First-principles data

DFT (PBEsol) predicts that beta-LiAsSe2(010) (10.8 Å thin film) has an electron affinity (EA) of 4.45 eV. DFT (PBEsol) predicts that the (11-20) surface of In3Ga2P3As2 (R3m) (8.2 Å film) has an electron affinity (EA) of 3.99 eV. DFT (PBEsol) predicts that AlTaO4(010) (Pbcn) (16.9 Å thin film) has an electron affinity (EA) of 3.83 eV. PBE+D3(BJ) predicts that a (100) film of In2NP (film thickness ~8 Å, plane indexed on the ordered lattice) has an electron affinity (EA) of 4.37 eV. LAK gives CoSbS(001) (P213) (11.7 Å thin film) an electron affinity (EA) of 4.44 eV. hybrid DFT (HSE06) gives ordered Zr0.5Ti0.5O2(100) (I-4m2) (7.7 Å thin film) an electron affinity (EA) of 3.10 eV. HSE06+D3(BJ) predicts that In3NP2(11-20) (P3m1) (5.9 Å thin film) has an electron affinity (EA) of 4.24 eV. DFT (LDA) gives a sheet of Janus SnSSe (P3m1) (5 layers) (remark: doubtful) an electron affinity (EA) of 6.37 eV. DFT (PBE) gives ordered Hf0.5Zr0.5O2(100) (Pmmn) (7.2 Å thin film) an electron affinity (EA) of 2.36 eV. DFT (LDA) gives monoclinic KO3Cl(010) (P21/m) (11.2 Å thin film) an electron affinity (EA) of 2.12 eV. DFT (PBE) predicts that tetragonal SrTiO3(100) (I4/mcm) (11.0 Å thin film) has an electron affinity (EA) of 3.70 eV. When SrTiO3 (Pm-3m) is measured, the electron affinity is 3.9 eV. optB86b-vdW predicts that a sheet of 1T-HfS2 (P-3m1) (1 layer) has an electron affinity (EA) of 5.27 eV. r2SCAN+D3(BJ) gives a sheet of ordered In0.5Ga0.5S (R3m) (number of layers: 3) (remark: doubtful) an electron affinity (EA) of 5.03 eV. PBE+D3(BJ) gives a sheet of SnHgSeTe (R3m) (1-layer slab) (remark: doubtful) an electron affinity (EA) of 4.52 eV. DFT (PBEsol) gives ordered Mg0.5Zn0.5O(010) (C2/m) (7.5 Å thin film) an electron affinity (EA) of 3.95 eV. LAK gives a sheet of Sb2SSeTe (R3m) (number of layers: 2) (remark: doubtful) an electron affinity (EA) of 4.33 eV. DFT (PBEsol) predicts that Li4AlTaO6(010) (Amm2) (10.3 Å thin film) has an electron affinity (EA) of 1.89 eV. DFT (PBE) predicts that a neutral Pt vacancy in a sheet of PtSe2 (36-atom cell) has an electron affinity (EA) of 4.69 eV. DFT (PBE) gives CaHF(110) (F-43m) (11.5 Å thin film) an electron affinity (EA) of 0.96 eV. DFT (PBE) predicts that the (110) surface of Sc3InAlN5 (I4mm) (4.5 Å film) has an electron affinity (EA) of 2.84 eV. DFT (PBEsol) gives a sheet of SiS2 an electron affinity (EA) of 3.91 eV. DFT (LDA) gives a sheet of GeSb2Te4 (R3m) (1-layer slab) (remark: doubtful) an electron affinity (EA) of 4.35 eV. PBE+D3(BJ) gives InGaAlAs3(11-20) (P3m1) (6.2 Å thin film) an electron affinity (EA) of 4.62 eV. DFT (LDA) gives the (10-10) surface of Mg3SSe2 (P-3m1) (13.1 Å film) an electron affinity (EA) of 4.01 eV.